Calculated properties

Within r2SCAN meta-GGA, RbKCdSn (Amm2) (remark: doubtful: the gap is so narrow that the bands may be inverted) is found to have a mean electron effective mass of 0.57 m_e.
Within LMBJ, Ba₃SrMg₂Si₄O₁₄ (Cm, #8) is found to have a mean electron effective mass of 0.60 m_e.
Within r2SCAN meta-GGA, CuAgHgSiS₄ (I4̄, #82) is found to have a mean electron effective mass of 0.17 m_e.
Ag₂ZnSiS₄ (Pmn2₁, #31) was studied in optB88-vdW, where its mean electron effective mass equals 0.20 m_e.
BaAl₂Ti₂O₈ (P3̄, #147) was studied in HSEsol+SOC, where its mean electron effective mass equals 0.63 m_e.
Within SG4, Pb₂CN₂BrCl (Cm, #8) is found to have a mean electron effective mass of 0.65 m_e.
Within GGA-PBEsol, Sr₃SeTe₂ (P3̄m1, #164) (remark: doubtful: it relaxed to a cell whose proportions differ from the given one's by over 8%) is found to have a mean electron effective mass of 0.35 m_e.
Within optB88-vdW, a two-dimensional crystal of epsilon-indium monoselenide (P6̄m2, #187) (2 ML) is found to have a mean electron effective mass of 0.15 m_e.
Within mTASK, KNaSrCaBr6 (R3) (remark: doubtful) is found to have a mean electron effective mass of 2.83 m_e.
Pd3V2S8 (P-3m1) was studied in mBEEF, where its mean electron effective mass equals 0.85 m_e.
Within DFT-LDA, Sr₂Ba₃CdPb₂Te₈ (C2/m, #12) is found to have a mean electron effective mass of 0.16 m_e.
AgAl₄InSe₈ (P4̄2m, #111) was studied in AK13, where its mean electron effective mass equals 0.69 m_e.
Within HISS, Sr₂ZnPAs (Cmc2₁, #36) (remark: doubtful) is found to have a mean electron effective mass of 0.22 m_e.
In3GaAl4Sb3As5 (Pm) was studied in GGA-PBEsol (remark: doubtful: the gap is so narrow that the bands may be inverted), where its mean electron effective mass equals 0.03 m_e.
Within GGA-PBEsol, CsNa₂CuS₂ (I4/mmm, #139) is found to have a mean electron effective mass of 0.34 m_e.
Within r2SCAN meta-GGA, KAl₂NbO₆ (C2/c, #15) (remark: doubtful) is found to have a mean electron effective mass of 1.03 m_e.
A two-dimensional crystal of tin monoxide (Pca2₁, #29) (2 ML) was studied in EV93, where its mean electron effective mass equals 0.55 m_e.
Sr₂TaNO₃ (Cmcm, #63) was studied in DFT-LDA (remark: doubtful), where its mean electron effective mass equals 0.26 m_e.
orthorhombic calcium zirconate (Pnma, #62) was studied in MS0, where its mean electron effective mass equals 0.84 m_e.
SrPbSe₂ (R3̄m, #166) was studied in MS0, where its mean electron effective mass equals 0.25 m_e.
Ba2Ca2Cd2AsPBi2 (Cm) was studied in GLLB-SC, where its mean electron effective mass equals 0.10 m_e.
BeZn₃Te₃S (R3m, #160) was studied in SCAN+rVV10 (remark: doubtful: the cell isn't fully relaxed), where its mean electron effective mass equals 0.25 m_e.
HfPt2S6 (R-3) was studied in HISS+SOC, where its mean electron effective mass equals 1.15 m_e.
A sheet of InGa5Se5S (Cm) (2 layers) was studied in HISS (remark: doubtful), where its mean electron effective mass equals 0.17 m_e.